| Crystal | Space group | Case | Theory | DOS within ~0.2 eV of EF [states/eV per atom] | E_strain [meV per atom] | Stress along the uniaxial loading direction (positive for tension) [GPa] |
|---|---|---|---|---|---|---|
| TiW2NbSi4 | Pmm2 | +2% [010] uniaxial strain, lateral dimensions fixed | PBEsol | 0.460 | 6.235 | 7.148 |